When an In atom (bonded to 5 O; to 6 O without the defect; 2.42 Å from the defect) at an O vacancy (charge 0; the missing O was bonded to 2 In and 1 Ga; nearest metals Ga at 1.9 Å, In at 1.9 Å, In at 2.4 Å, Zn at 3.3 Å and Zn at 3.4 Å) in a-InGaZnO4 (low density, 4.75 g/cc) is calculated with r2SCAN meta-GGA (remark: such values missed their lab check, which had only other elements; a learned potential made the glass; the structure isn't a minimum in HSE06), the C_Q (e²qQ/h) of ¹¹⁵In is 182 MHz and the electric-field-gradient (EFG) asymmetry η is 0.73.

We ran r2SCAN meta-GGA on an In atom (neighbours O at 2.09, 2.11, 2.12, 2.15 and 2.17 Å; nearest metal Zn at 3.07 Å; 3.59 Å from the defect) at interstitial H (charge +1; as a hydroxyl; nearest metals Zn at 2.3 Å, In at 2.6 Å, In at 2.6 Å, Zn at 2.6 Å and In at 3.0 Å) in amorphous multicomponent oxide with In, Ga and Zn cations in a mole ratio of 4:2:3 (remark: such values missed their lab check, which had only other elements; a learned potential made the glass; the structure isn't a minimum in HSE06; includes a lasting rearrangement of the glass) and found that its C_Q (e²qQ/h) of ¹¹⁵In is -196 MHz and its electric-field-gradient (EFG) asymmetry η is 0.71.

We ran LAK on r2SCAN geometries on an In atom (bonded to 6 O at 2.05 to 2.43 Å) in amorphous In-Ga-Zn oxide (In:Ga:Zn = 5:1:6) (defect-free, quenched sample 2) (remark: such values missed their lab check, which had only other elements; a learned potential made the glass) and found that its C_Q (e²qQ/h) of ¹¹⁵In is -239 MHz.

When an In atom (bonded to 5 O; to 6 O without the defect; 2.49 Å from the defect) at an O vacancy holding one H (charge -1; as H on metal; the missing O was bonded to 3 In and 1 Ga; nearest metals Ga at 1.6 Å, In at 2.3 Å, In at 2.6 Å, In at 3.0 Å and In at 3.6 Å) in In-Ga-O in the amorphous phase (In:Ga at. ratio 3:1) is calculated with LAK on r2SCAN geometries (remark: such values missed their lab check, which had only other elements; a learned potential made the glass; it may ionize in a larger cell; metals trap two of the electrons, and in HSE06 such forms are almost never as stable as charge +1), the C_Q (e²qQ/h) of ¹¹⁵In is 275 MHz.

We ran r2SCAN meta-GGA on an In atom (bonded to 6 O; 3.99 Å from the defect) at an O vacancy holding two H (charge +2; as one H on metal and a hydroxyl; the missing O was bonded to 2 In and 2 Zn; nearest metals Zn at 1.9 Å, In at 2.2 Å, In at 2.2 Å, Zn at 2.6 Å and Zn at 3.5 Å) in amorphous multicomponent oxide with In, Ga and Zn cations in a mole ratio of 2:1:1 (remark: such values missed their lab check, which had only other elements; a learned potential made the glass) and found that its C_Q (e²qQ/h) of ¹¹⁵In is 235 MHz and its electric-field-gradient (EFG) asymmetry η is 0.79.

We ran LAK on r2SCAN geometries on an In atom (bonded to 6 O; 2.52 Å from the defect) at an O vacancy holding two H (charge +2; as one H on metal and a hydroxyl; the missing O was bonded to 4 In; nearest metals In at 2.1 Å, In at 2.2 Å, In at 2.3 Å, In at 2.3 Å and In at 3.4 Å) in amorphous multicomponent oxide with In, Ga and Zn cations in a mole ratio of 10:1:1 (remark: such values missed their lab check, which had only other elements; a learned potential made the glass) and found that its C_Q (e²qQ/h) of ¹¹⁵In is 272 MHz.

When an In atom (bonded to 5 O; 3.58 Å from the defect) at an O vacancy holding one H (charge +1; as H on metal; the missing O was bonded to 3 In; nearest metals In at 2.0 Å, In at 2.2 Å, In at 2.5 Å, In at 3.2 Å and In at 3.7 Å) in In2O3 in the amorphous state is calculated with LAK on r2SCAN geometries (remark: such values missed their lab check, which had only other elements; a learned potential made the glass), the C_Q (e²qQ/h) of ¹¹⁵In is -226 MHz.

When an In atom (bonded to 6 O at 2.12 to 2.35 Å) in In-Zn-O in the amorphous phase (In:Zn at. ratio 1:1) (undefected host, quenched structure no. 2) is calculated with r2SCAN with semicore states (remark: such values missed their lab check, which had only other elements; a learned potential made the glass), the C_Q (e²qQ/h) of ¹¹⁵In is 255 MHz.